Calculated properties

crystal	theory	remark	optical constant n at 1550 nm
non-crystalline Se$_{0.49}$S$_{0.33}$As$_{0.18}$	r2SCAN with HSE06's shift	a learned potential made the glass	2.549
non-crystalline Se$_{0.53}$As$_{0.27}$Sb$_{0.2}$	r2SCAN with HSE06's shift	a learned potential made the glass	3.202
non-crystalline Te$_{0.47}$S$_{0.34}$Sb$_{0.19}$	r2SCAN with HSE06's shift	a learned potential made the glass	4.017
non-crystalline Se$_{0.64}$Sb$_{0.25}$Ge$_{0.11}$	r2SCAN with HSE06's shift	a learned potential made the glass	2.939
amorphous As5Se55S40	r2SCAN with HSE06's shift	a learned potential made the glass	2.445
amorphous Ge29As5Te40Se26	r2SCAN with HSE06's shift	a learned potential made the glass	3.621
non-crystalline Te$_{0.61}$S$_{0.24}$Ge$_{0.15}$	r2SCAN with HSE06's shift	a learned potential made the glass	4.128
non-crystalline S$_{0.45}$Te$_{0.3}$Ge$_{0.2}$Si$_{0.05}$	r2SCAN with HSE06's shift	a learned potential made the glass	2.685
non-crystalline S$_{0.38}$Te$_{0.3}$Ge$_{0.2}$Ga$_{0.12}$	r2SCAN with HSE06's shift	a learned potential made the glass	2.921
amorphous Ge30Sb21S49	r2SCAN with HSE06's shift	a learned potential made the glass	3.148
non-crystalline Sb$_{0.45}$Se$_{0.21}$S$_{0.18}$Ge$_{0.16}$	r2SCAN with HSE06's shift	a learned potential made the glass	4.440
non-crystalline Sb$_{0.4}$S$_{0.38}$Te$_{0.22}$	r2SCAN with HSE06's shift	a learned potential made the glass	3.553
non-crystalline Te$_{0.66}$Sb$_{0.34}$	r2SCAN with HSE06's shift	a learned potential made the glass	5.116
non-crystalline Sb$_{0.6}$S$_{0.21}$As$_{0.1}$Te$_{0.09}$	r2SCAN with HSE06's shift	a learned potential made the glass	5.199
non-crystalline Te$_{0.56}$Sb$_{0.26}$Si$_{0.18}$	r2SCAN with HSE06's shift	a learned potential made the glass	3.819
non-crystalline Sb$_{0.43}$S$_{0.42}$Se$_{0.08}$Ge$_{0.07}$	r2SCAN with HSE06's shift	a learned potential made the glass	3.254
non-crystalline S$_{0.57}$Si$_{0.25}$Ag$_{0.18}$	r2SCAN with HSE06's shift	a learned potential made the glass	2.195
amorphous As20Se41Te39	r2SCAN with HSE06's shift	a learned potential made the glass	3.815
non-crystalline Te$_{0.64}$Sb$_{0.18}$Si$_{0.18}$	r2SCAN with HSE06's shift	a learned potential made the glass	3.701
amorphous Sb19Ge12Se64S5	r2SCAN with HSE06's shift	a learned potential made the glass	2.858
non-crystalline S$_{0.43}$Si$_{0.31}$Se$_{0.26}$	r2SCAN with HSE06's shift	a learned potential made the glass	1.956
amorphous Ge36Se37S27	r2SCAN with HSE06's shift	a learned potential made the glass	2.398
non-crystalline Se$_{0.62}$Sb$_{0.32}$Ge$_{0.06}$	r2SCAN with HSE06's shift	a learned potential made the glass	3.017
non-crystalline Te$_{0.29}$Se$_{0.28}$Sb$_{0.22}$Ge$_{0.21}$	r2SCAN with HSE06's shift	a learned potential made the glass	4.103
amorphous Ge37Te50Se13	r2SCAN with HSE06's shift	a learned potential made the glass	4.231
non-crystalline Te$_{0.75}$Se$_{0.15}$Sn$_{0.1}$	r2SCAN with HSE06's shift	a learned potential made the glass	4.815
non-crystalline Sb$_{0.53}$Te$_{0.47}$	r2SCAN with HSE06's shift	a learned potential made the glass	5.468
amorphous As11Te50Se39	r2SCAN with HSE06's shift	a learned potential made the glass	4.223
non-crystalline Sb$_{0.55}$Te$_{0.23}$Si$_{0.15}$S$_{0.07}$	r2SCAN with HSE06's shift	a learned potential made the glass	5.118
amorphous Ge11Si6S44Te39	r2SCAN with HSE06's shift	a learned potential made the glass	3.159
amorphous P14Ge5Te45S36	r2SCAN with HSE06's shift	a learned potential made the glass	3.556
non-crystalline Sb$_{0.5}$Se$_{0.35}$Ge$_{0.15}$	r2SCAN with HSE06's shift	a learned potential made the glass	4.756